DFT results

amorphous InGaZnO4 (cooled at 270 K/ps), In atom (with a share of the trapped electrons; neighbours O at 2.07, 2.30 and 2.56 Å; H at 2.07 Å; nearest metal In at 2.84 Å; 1.93 Å from the defect) at an O vacancy holding one H (charge -1; as H on metal; the missing O was bonded to 2 In and 1 Zn; nearest metals In at 1.9 Å, In at 2.0 Å, In at 2.6 Å, Ga at 3.2 Å and Ga at 3.3 Å); HSE06 ΔSCF on r2SCAN geometries (remark: not checked against measurements; a learned potential made the glass; metals trap two of the electrons, and in HSE06 such forms are almost never as stable as charge +1; includes a lasting rearrangement of the glass; without the cell's charged background, about 0.2 eV higher per unit of positive charge); In 3d core-level shift (CLS) from the mean In binding energy in the pristine film: -0.17 eV